Calculated properties

r2SCAN run on calcium palladium arsenide (CaPd2As2) (I4/mmm), (100) slab, 4.3 Å thick layer finished: specific surface energy = 0.80 J m⁻²
PBE run on intermetallic MgAl (R-3m), (10-10) slab, 9.6 Å thick layer finished: E_vac − E_F = 3.69 eV